HSE06 predicts that a vanadium dopant on an yttrium site in YAG (Y₃Al₅O₁₂) has a nearest-neighbour V–O distance, charge state -1 of 2.16 angstrom and a displacement of V from the lattice site in charge state -1 of 0.44 angstrom.
DD-RSH-CAM gives vanadium (V, which isn't a vacancy) on Ba's site in rhombohedral BaTiO3 (R3m) (remark: this charge state isn't settled) a nearest-neighbour V–O distance, charge state +3 of 1.76 angstrom, a displacement of V from the lattice site in charge state +3 of 1.19 angstrom, a nearest-neighbour V–O distance, charge state +2 of 1.82 angstrom, a displacement of V from the lattice site in charge state +2 of 1.25 angstrom, a nearest-neighbour V–O distance, charge state +1 of 1.94 angstrom and a displacement of V from the lattice site in charge state +1 of 1.14 angstrom.